Calculated properties

Within GGA-PBEsol, the (001) surface of B20 NiSi [P213] (6.8 Å film) (remark: doubtful: it includes the strain energy of another functional's geometry) is found to have a surface energy of 1.4 J/m2.
Within GGA-PBE, the point defect v_Cl^{0} (6-fold site) in Li6VCl8 [Fm-3m] (30-atom cell) (remark: doubtful: the moment doesn't fit the electron count, so bands are partly filled on this k-mesh) is found to have a net spin moment of the cell of 6.111 μB and a largest spin moment on one atom of 3.123 μB.
Mg2Zn3O5 [I-4m2] was studied in SevenNet-l3i5 (machine-learned potential), where its elastic constant C44 equals 67.45 GPa.
Within LDA, Hf3CN2(001) [Immm] (14.5 Å film) is found to have a density of states within about 0.2 eV of the Fermi level of 0.324 states/eV per atom.
Na3Bi (sodium bismuthide) [Fm-3m] was studied in SevenNet-l3i5+D3(BJ) (machine-learned potential), where its formation energy equals -0.4 eV/atom. In the lab, Na3Bi (P63/mmc) shows a formation enthalpy of -190.5 kJ/mol.
Mn3Ge(111) [Pm-3m] (6.2 Å film) was studied in WC (remark: doubtful: it includes the strain energy of another functional's geometry), where its surface energy equals 2.2 J/m2.
The point defect V_Se^{0} (next to 3 Pt) in TiPtSe4 [P-3m1] (24-atom cell) was studied in SCAN, where its density of states within about 0.4 eV of the Fermi level equals 0.317 states/eV per atom.
F substituting for O in cubic Ag2O [Pn-3m] (1 in 8) was studied in GGA-PBEsol (remark: doubtful), where its substitution energy equals -0.1 eV.
Pd substituting for Rh in RhPt2 [P-3m1] (under +1.5% of biaxial strain in the (0001) plane ({111} on the underlying cubic axes), 11.1% Pd) was studied in GGA-PBE, where its lattice constant a equals 2.819 Å, its lattice constant c equals 6.701 Å, its mean distance from the doped site to its 12 nearest neighbours equals 2.794 Å and its change in volume per atom equals 0.112 %.
Within PET-OMat-S (machine-learned potential), ZrNb3C2N2 [P3m1] is found to have a lowest optical phonon at the zone centre (negative if imaginary) of 99.57 cm⁻¹.
In2GaAl3P6 [Cm] was studied in PET-OMat-S (machine-learned potential), where its volume equals 23 Å³/atom.
Within PBE+D3(BJ), a 2D sheet of SnGeS4 is found to have an ionization potential of 6.4 eV.
A thin (010)-oriented layer of InAl2P3 (about 12 Å thick ({110} on the underlying cubic axes), with N for the outermost P) was studied in HSE06@PBE, where its ionization potential equals 5.2 eV.
CdZnCl4 [C2/m] was studied in PBEsol+D3(BJ), where its volume equals 21 Å³/atom.
GaAlP2 [Cm] was studied in SevenNet-l3i5 (machine-learned potential), where its volume equals 21 Å³/atom.
Within LDA, the point defect Ga_Si (site 3 of 4) in HfTiSi4 [Amm2] (25% Ga) is found to have a density of states within about 0.4 eV of the Fermi level of 0.289 states/eV per atom.
Within GGA-PBE, PtPdSn8(100) [C222] (13.1 Å film) is found to have a density of states within about 0.2 eV of the Fermi level of 0.517 states/eV per atom.
TiGeSi [Fdd2] was studied in SevenNet-0 (machine-learned potential), where its volume equals 15 Å³/atom.
Within GGA-PBEsol, CoNiSi2(100) [P2_1] (8.8 Å film) is found to have a work function of 5.0 eV.
Within GGA-PBE, In4Al4AsP3Sb4 [R3m] is found to have a volume of 29 Å³/atom.
Within GGA-PBE, the (010) surface of Cd2ZnS2Se [Imm2] (12.2 Å film) is found to have a theoretical smallest direct gap of 1.512 eV.
MnCoF4 [Cmm2] was studied in PBE+U, where its largest spin moment on one atom equals 4.694 μB.
A 2D sheet of PbSiCS [R3m] (1 layer) was studied in PBEsol+D3 (remark: doubtful), where its ionization potential equals 4.3 eV.
Within PBE+D3(BJ), In2TeSe [R3m] is found to have a volume of 32 Å³/atom.